r²SCAN ΔSCF on r²SCAN+rVV10 geometries run on fluorinated m-HfO2(-111) slab with 18.3 F atoms per nm² of surface, F atom (bonded to 2 Hf of the surface) of reacted F2 (split into 2 × F (on Hf)), coverage 0.76 per nm² (remark: its lab check passed, but had no case like this; the surface is metastable, as it has a lower form; other products may be lower) finished: binding energy Eb of the fluorine 1s level with respect to the vacuum level of the surface without adsorbates (calibrated to one measured line) = 692.68 eV
HSE06 ΔSCF on r²SCAN+rVV10 geometries run on dried amorphous SiO2, with strained, exposed Si and 1.4 free OH per nm², F atom (in F5W; bonded to W; one of 5 alike) of reacted WF6 (split into F5W (on O) and F (on Si)), coverage 0.69 per nm² (remark: its lab check passed, but had no case like this; one small patch, and a learned potential made the glass; the surface is metastable, as it has a lower form; other products may be lower; less sure, as electrons probably drifted into a level that the hole pulls down) finished: binding energy Eb of the fluorine 1s level with respect to the vacuum level of the surface without adsorbates (calibrated to one measured line) = 692.09 eV